DFT results

conversion of the ring species cyclo[CH(CH<sub>2</sub>CH<sub>3</sub>)CH<sub>2</sub>CH<sub>2</sub>CH<sub>2</sub>CH<sub>2</sub>]* to cyclo[C(CH<sub>2</sub>CH<sub>3</sub>)CH<sub>2</sub>CH<sub>2</sub>CH<sub>2</sub>CH<sub>2</sub>]* with release of H* onto Mo(110) was studied in RPBE//rev-vdW-DF2 (remark: not checked against measurements), where its ΔE<sub>rxn</sub> (species adsorbed separately) equals 0.25 eV.